First-principles data

## free-standing (110) slab of tetragonal (P42/nmc) ZrO2 with 6 cation layers, indexed on a 3.6 × 3.6 × 5.2 Å cell, with 1 × (O replaced by NH) on each face per 26 Å² cell
PBEsol on r2SCAN+rVV10 geometries results
remark: not checked against measurements; the bare film is only metastable; it may have no barrier to the lower form; only metastable
substitution energy relative to the clean slab, per O replaced by NH, with NH3 as reactant and H2O as by-product (negative if exothermic): 0.924 eV

## a free-standing (100) film of 6 cation layers cut from polar orthorhombic (Pca21) Hf0.5Zr0.5O2, polar axis c, Hf and Zr in alternate planes, with 2 × (O replaced by NH) on each face per 26 Å² cell
LDA on r2SCAN+rVV10 geometries results
remark: not checked against measurements; the bare film is only metastable
substitution energy relative to the clean slab, per O replaced by NH, with NH3 as reactant and H2O as by-product (negative if exothermic): 0.946 eV

## a free-standing (101) film of 5 cation layers cut from tetragonal (P42/nmc) HfO2, indexed on a 3.6 × 3.6 × 5.2 Å cell, with 1 HF taken up on each face per 45 Å² cell
LDA on r2SCAN+rVV10 geometries results
remark: not checked against measurements; the bare film is only metastable
binding energy per adsorbed HF relative to the pristine film (negative for favorable binding): -2.610 eV